DFT results

Task: estimate the DFT-PBEsol result for BaSrAl4S8 (C222).
Answer: incompressibility 38 GPa

Task: estimate the HSEsol result for a 2D form of Sn₃Hf₂S₉Se (Cm, monoclinic) (1 ML).
Answer: calculated E_g 1.8 eV

Q: What does DFT-r2SCAN give for a silicon dopant on a gallium site in AlGaPdRu (F4̄3m, cubic) (sublattice concentration 1/8)?
A: The DOS within ~0.4 eV of E_F is 0.388 states/eV per atom.

Task: estimate the DFT-PBEsol result for Y₄AsP₂Sb (Cmmm, orthorhombic).
Answer: average volume per atom 24 Å3/atom

Task: estimate the AM05 result for Ta₂Zr₂Mg₅ (Immm, orthorhombic) (remark: doubtful: it includes the strain energy of another functional's geometry).
Answer: excess enthalpy over a mechanical mixture of I4/mmm Mg₅Zr₄ and I4/mmm Mg₅Ta₄ 24.65 meV/atom

Measurements on CdSnP2 (I-42d) find a formation enthalpy of -89.8 kJ/mol, or -0.233 eV/atom.
Task: estimate the PBEsol+D3 result for chalcopyrite cadmium tin phosphide.
Answer: E_form -0.1 eV/atom

Q: What does HSEsol give for the (10-10) surface of Y3PdAl3Si2 (P-62m) (17.8 Å film)?
A: The workfunction is 2.9 eV.

Task: estimate the DFT-PBEsol result for Hg₂MgSe₃ (Cm, monoclinic).
Answer: Hill shear modulus 14.04 GPa, Hill Young's modulus E_H 38.48 GPa, Voigt-Reuss-Hill Poisson ratio ν_VRH 0.370, longitudinal sound velocity v_l (polycrystalline) 3.229 km s⁻¹, transverse elastic wave velocity in the polycrystal 1.464 km s⁻¹ and Debye temperature from elastic constants 161.9 K

Task: estimate the DFT-PBEsol result for Au substituting for Mg (13-fold site) in Mg6CoSn2 (P-62m) (1 in 18).
Answer: substitution energy -0.2 eV

Q: What does DFT-r2SCAN give for a nitrogen dopant on a phosphorus site (site 1 of 2) in In₆P₂As₃Sb (P3m1, trigonal) (sublattice concentration 1/6)?
A: The cell parameter a is 3.954 angstrom, the cell length c is 20.05 angstrom, the average distance from the impurity site to the 6 nearest atoms is 2.499 angstrom and the change in cell volume per atom is -2.035 %.

Task: estimate the DFT-PBEsol result for a bromine dopant on an antimony site in aluminum antimonide (sublattice concentration 1/16) (remark: doubtful: the moment doesn't fit the electron count, so bands are partly filled on this k-mesh).
Answer: total spin magnetic moment of the cell 1.161 μB and largest atomic spin magnetic moment 0.056 μB

Task: estimate the r2SCAN+rVV10 result for CoAuK₂O₄ (Amm2, orthorhombic).
Answer: largest atomic spin magnetic moment 1.622 μB

Q: What does DFT-PBEsol give for a (010) slab of iron(II) niobate (C2/m, monoclinic) (film 5.6 angstroms in thickness)?
A: The net magnetization is 0.4 μB/atom.

Q: What does DFT-r2SCAN give for TiHf₃Mg₂O₁₀ (Cm, monoclinic)?
A: The E_form is -3.6 eV/atom.

Task: estimate the HISS result for a (100) slab of GaCu₂LaGe (P4/nmm, tetragonal) (film 6.3 angstroms in thickness) (remark: doubtful: it includes the strain energy of another functional's geometry).
Answer: surface formation energy 1.4 J/m2

Q: What does DFT-PBEsol give for BeSr₂P₂ (Cmc2₁, orthorhombic)?
A: The E_form is -0.9 eV/atom.

Task: estimate the DFT-r2SCAN result for a neutral hafnium monovacancy in Cu₂Pd₅Hf (C2/m, monoclinic) (32-atom supercell).
Answer: DOS within ~0.4 eV of E_F 0.650 states/eV per atom

Task: estimate the DFT-HSE06 result for Fe₂₅Al₂ (I4/mmm, tetragonal) (pair arrangement: intermediate).
Answer: DOS within ~0.4 eV of E_F 0.495 states/eV per atom, spin polarisation near the Fermi level -52.81 %, total spin magnetic moment of the cell 71.85 μB and largest atomic spin magnetic moment 3.150 μB

Q: What does DFT-PBEsol give for a copper dopant on a gold site (site 4 of 4) in Au₈Ca₃Si₃ (P1̄, triclinic) (sublattice concentration 1/16)?
A: The DOS within ~0.4 eV of E_F is 0.365 states/eV per atom.

Q: What does DFT (LDA) give for an iron dopant on a zinc site (site 3 of 4) in Zn₆SSe₅ (Pmm2, orthorhombic) (sublattice concentration 1/24)?
A: The calculated gap between the highest occupied and lowest unoccupied levels is 0.000 eV.

Task: estimate the DFT-PBEsol result for GaAl₁₁Cu₂Ti₂ (P1, triclinic) (two solute atoms near each other) (remark: doubtful: the cells may differ in a second way, such as a distortion that only some of them made, so their differences needn't come from the stated change).
Answer: energy of the pair relative to the two isolated defects -0.133 eV

Q: What does DFT-HSE06 give for a neutral hydrogen interstitial in natisite-type TiNa₂GeO₅ (36-atom supercell)?
A: The calculated largest energy gap near the Fermi level is 3.529 eV, the calculated gap between the highest occupied and lowest unoccupied levels is 1.810 eV, the total spin magnetic moment of the cell is 1 μB and the largest atomic spin magnetic moment is 0.685 μB.

Q: What does N12 give for a (100) slab of IrTi₂Si₂ (P4/mbm, tetragonal) (film 9.1 angstroms in thickness)?
A: The calculated E_g is 0.0 eV.

Task: estimate the DFT (LDA) result for a neutral tellurium monovacancy in Zn₃HgSe₃Te (P3m1, trigonal) (32-site supercell, all Δμ = 0 relative to the elemental phases) (remark: doubtful: it includes the strain energy of another functional's geometry).
Answer: defect formation enthalpy ΔH_f 0.9 eV